Computed values

1. Ta2NbN3 (#174): GGA-PBEsol atomic volume 11 Å3/atom
2. Ti3V2N5 (#166), under 5 GPa: r²SCAN atomic volume 9 Å3/atom
3. MgZnO2 (#31), biaxial ε_∥ = -0.8%, (001) plane: GGA-PBE atomic volume 12 Å3/atom
4. RuCoSi4 (P4/mmm), at 8 GPa: PET-OMat-S (machine-learned potential) atomic volume 13 Å3/atom